Simulation summary

With r2SCAN+U, we obtain for Cs2MnFeO4 in #82 a total magnetic moment per atom of 0.1 μ_B/atom.

Calculations on LiFeF3 in P-1 with PBE yield a total magnetic moment per atom of 0.0 μ_B/atom.

Calculations on ordered LiI0.5Cl0.5 in #115 with r2SCAN+rVV10 yield a total magnetic moment per atom of 0.0 μ_B/atom.

Calculations on CaFe2O4 in C2221 with r2SCAN+U yield a total magnetic moment per atom of 0.0 μ_B/atom.

With r²SCAN, we obtain for Ra3N2(CN2)2 in C2/m a total magnetic moment per atom of 0.0 μ_B/atom.

Calculations on LaAuZn in P63/mmc with PBE yield a total magnetic moment per atom of 0.0 μ_B/atom.

Calculations on Pd3AsSe5 in #157 with r²SCAN yield a total magnetic moment per atom of 0.0 μ_B/atom.

With r²SCAN, we obtain for RuO2F2 in #43 a total magnetic moment per atom of 0.0 μ_B/atom.

With PBE, we obtain for DySCl in #166 (remark: 4f moments left out) a total magnetic moment per atom of 0.0 μ_B/atom.

Calculations on AgTcF7 in #7 with r2SCAN+rVV10 (remark: the magnetic order is undecided) yield a total magnetic moment per atom of 0.0 μ_B/atom.

Calculations on LiMnSe2 in P-3m1 with r²SCAN (remark: the magnetic order is undecided) yield a total magnetic moment per atom of 1.0 μ_B/atom.

Calculations on Mn4FeOs in #65 with r²SCAN (remark: the magnetic order is undecided) yield a total magnetic moment per atom of 0.0 μ_B/atom.

With r²SCAN, we obtain for VSe in #194 a total magnetic moment per atom of 0.0 μ_B/atom.

With r²SCAN, we obtain for LiRhAs in P63/mmc a total magnetic moment per atom of 0.0 μ_B/atom.

With r²SCAN, we obtain for Eu2PtN2 in #139 a total magnetic moment per atom of 2.4 μ_B/atom.

With r²SCAN, we obtain for NaCdIr2O6 in #12 a total magnetic moment per atom of 0.3 μ_B/atom.